DFT results

At the r2SCAN meta-GGA level, ordered Ge-for-Cu substitution (1 per 16 Cu sites) in Cu (copper) (Fm-3m) (Cu15Ge, no net charge, symmetry Im-3m, stretched along [110], other stresses zero) shows a volume change at 1% tensile strain of 0.3 %, a volume change at 2.5% tensile strain of 0.7 %, a volume change at 5% tensile strain of 1.1 %, a volume change at 6.2% tensile strain of 1.3 %, a volume change at 7.5% tensile strain of 1.4 % and a volume change at 8.1% tensile strain of 1.4 %.
At the r2SCAN meta-GGA level, ordered Pd-for-W substitution (1 per 16 W sites) in W (wolfram) (Im-3m) (W15Pd (Pm-3m), neutral cell, [100] uniaxial tension with lateral and shear stresses relaxed) shows a volume change at 1% tensile strain of 0.4 %, a volume change at 2.5% tensile strain of 0.9 %, a volume change at 5% tensile strain of 1.9 %, a volume change at 7.5% tensile strain of 2.7 %, a volume change at 10% tensile strain of 3.3 % and a volume change at 12.5% tensile strain of 3.7 %.
At the r2SCAN meta-GGA level, ordered C-for-Al substitution (1 per 8 Al sites) in AlN (aluminium nitride) (P6_3mc) (wz-Al7CN8, charge-neutral, SG Cm, stretched along [0001] under uniaxial stress conditions) (remark: the cell distorts with no load, and only one orientation of that was followed) shows a volume change at 1% tensile strain of 0.5 %, a volume change at 2.5% tensile strain of 1.4 %, a volume change at 5% tensile strain of 2.9 %, a volume change at 7.5% tensile strain of 4.6 %, a volume change at 10% tensile strain of 6.3 % and a volume change at 12.5% tensile strain of 8.4 %.
At the r2SCAN meta-GGA level, AlAs (aluminium arsenide) (F-43m) (pulled along [100] under a steady isostatic pressure of 4 GPa, otherwise free to deform, stress and strain zeroed after pressurization) shows a volume change at 15% tensile strain of 5.6 %, a volume change at 17.5% tensile strain of 6.9 %, a volume change at 20% tensile strain of 8.3 %, a volume change at 22.5% tensile strain of 9.7 % and a volume change at 25% tensile strain of 11.3 %.
At the r2SCAN meta-GGA level, ZnS (F-43m) (in tension along [100], other stresses relaxed) shows a volume change at 15% tensile strain of 4.5 %, a volume change at 17.5% tensile strain of 5.6 %, a volume change at 20% tensile strain of 6.6 %, a volume change at 22.5% tensile strain of 7.8 %, a volume change at 25% tensile strain of 9.1 % and a volume change at 27.5% tensile strain of 10.5 %.
According to r2SCAN meta-GGA, ordered Mg-for-Mo substitution (1 per 16 Mo sites) in Mo (molybdenum) (Im-3m) (Mo15Mg (Pm-3m), neutral cell, [100] uniaxial tension with lateral and shear stresses relaxed) has a volume change at 13.6% tensile strain of 5.2 %, a volume change at 15% tensile strain of 5.5 % and a volume change at 17.5% tensile strain of 5.7 %.
At the r2SCAN meta-GGA level, MoSi2 (moly disilicide) (P6_222) (C40-type structure, tensile axis [10-10], uniaxial stress state) (remark: treated as a metal, though r2SCAN gives it a small gap) shows a volume change at 13.9% tensile strain of 8.4 %, a volume change at 15% tensile strain of 8.9 %, a volume change at 16.2% tensile strain of 9.5 % and a volume change at 17.5% tensile strain of 10.2 %.
According to r2SCAN meta-GGA, V2AlC (vanadium aluminium carbide) (P6_3/mmc) (MAX phase, (0001)[1-100] shear, other stresses relaxed) has a relative volume change at 13.1% shear strain of 1.4 % and a relative volume change at 14% shear strain of 1.6 %.